Calculated properties

formula	space group	functional	unscreened plasma energy of free electrons [eV]	least unscreened plasma energy over polarisations [eV]	lowest plasmon [eV]	sunlight absorbed by an opaque piece [%]	daylight through a 10 nm film [%]	width of hyperbolic range [eV]
Sc8CTe4S3	#166	r2SCAN	2.10	1.22	17.79	58	46	0.00